Calculated properties

[HISS] As2Ga3P (C2/m), C2/m site ordering, fraction of unlike pairs = 50% (remark: doubtful: it includes the strain energy of another functional's geometry): total energy minus that of the C2/m configuration in which 56% of pairs are unlike = -5.843 meV atom⁻¹